Computed values

At the DFT-HSE06 level, an O vacancy near the interface of amorphous Al2O3 on amorphous SiO2 (0.5 Å into the amorphous SiO2 from interface 1, at a site bonded to 1 Al + 1 Si) (remark: one site in one model; a metastable level; this method missed its lab check) shows a transition level above valence band of amorphous SiO2 (+1/0) of 1.97 eV and a transition level below conduction band of amorphous SiO2 (+1/0) of 5.51 eV. At the PBEsol ΔSCF on r2SCAN+rVV10 geometries level, a Hf atom (in C10H10ClHf; bonded to 10 C and Cl, and to 3 Ru of the surface) of reacted HfCp2Cl2 (split into C10H10ClHf (on Ru) and Cl (on Ru)) on Ru(0001) (clean surface) (coverage 0.99 × 10¹⁴ cm⁻²) (remark: not checked against measurements; other products may be lower; less sure for a transition metal in a compound) shows a core-level Hf 4f7/2 binding-energy shift (relative to Hf bonded to 2 Cl and 10 C in gaseous HfCp2Cl2, after adding the adsorbate-free surface's work function) of -1.29 eV.